When the (211) surface of Fe3Ge (Pm-3m) is calculated with r2SCAN+rVV10, the electron work function is 4.53 eV.

We ran r2SCAN+U+rVV10 on monoclinic Bi2CoSnO6 (No. 14) and found that its volumetric mass density is 8.74 g/cm³ and its decomposition energy ΔEd (compound minus competing phases) is 41 meV per atom.

We ran r²SCAN on orthorhombic Ca2Y2O5 (No. 55) and found that its calculated Eg is 3.50 eV.

When monoclinic IrSb2O5 (No. 7) is calculated with r2SCAN+rVV10, the average volume per atom is 12.4 Å3/atom.